First-principles data

Compound; System; Theory; Cu-C distance [Å]
gaseous CuMe⁺; doublet, cation of: methylcopper; ωB97X-D3(BJ); 1.998